Calculated properties

Hf3RuN2 (Cc, #9) by PBE => formation energy per atom -0.94 eV per atom